Calculations on a free-standing (201) film of 7 cation layers cut from antipolar orthorhombic (Pbca) Hf0.5Zr0.5O2 (indexed on a 10.0 × 5.2 × 5.1 Å cell, Hf and Zr in alternate planes, bare) with r2SCAN+rVV10 (remark: not checked against measurements) yield a mean bond length in cation layer 7 (counted from the face with the higher vacuum level) of 2.052 Å.